Computed values

When MgSO₃·5H₂O (P1) is calculated with r2SCAN+rVV10, the D_calc is 1.73 g/cc and the cohesive energy (E_coh) is 3.86 eV/atom. When Ni₃Ac₄O₉ (I4mm) is calculated with r2SCAN, the D_calc is 9.16 g/cc, the decomposition energy (negative if stable) is 43 meV per atom and the cohesive energy (E_coh) is 6.03 eV/atom. When Mn₂O₃ (R-3) is calculated with PBE, the D_calc is 5.18 g/cc and the cohesive energy (E_coh) is 5.07 eV/atom. Measurements on Mn2O3 (bixbyite, Tl2O3 type, Ia-3) find a density of 5.032 g/cm³ (298 K, X-ray density). Measurements on Mn2O3 (phase not stated) find a cohesive energy of 4.76 eV per atom. We ran r2SCAN on Cr2NiBe2 (I4/mmm) and found that its D_calc is 5.57 g/cc, its decomposition energy (negative if stable) is 177 meV per atom, its cohesive energy (E_coh) is 3.93 eV/atom and its N(EF) is 0.47 per eV per atom. When Cd₂RbP₃ (Imm2) is calculated with r2SCAN, the D_calc is 4.46 g/cc, the decomposition energy (negative if stable) is 176 meV per atom, the cohesive energy (E_coh) is 2.36 eV/atom and the N(EF) is 0.12 per eV per atom. We ran r2SCAN on Pb₂K₂Ge₂O₉ (Cmcm) and found that its D_calc is 5.53 g/cc, its decomposition energy (negative if stable) is 47 meV per atom and its cohesive energy (E_coh) is 4.22 eV/atom. When BiLuBa₂O₆ (R-3) is calculated with r2SCAN, the D_calc is 8.09 g/cc, the decomposition energy (negative if stable) is -115 meV per atom and the cohesive energy (E_coh) is 5.45 eV/atom. When SrBiS2F (P4/nmm) is calculated with r2SCAN+rVV10, the D_calc is 5.58 g/cc, the decomposition energy (negative if stable) is -16 meV per atom and the cohesive energy (E_coh) is 4.33 eV/atom.